* Co(O2)F4 in #2: r2SCAN+U+rVV10 total magnetic moment per atom 0.0 μB/atom
* Ca(HF2)F in #64: r2SCAN electron effective mass along [100] 0.56 m_0, electron effective mass m_e* along the b direction 0.60 m_0, m_e* along c 0.63 m_0
* Sm-type yttrium: r2SCAN NN Y–Y separation 3.59 angstrom
* selenium tetrafluoride (SeF4) in #19: r2SCAN+rVV10 elastic constant C11 13.6 GPa, elastic constant C12 9.9 GPa, elastic constant C13 11.8 GPa, elastic constant C22 17.7 GPa, elastic constant C23 14.5 GPa, elastic constant C33 26.6 GPa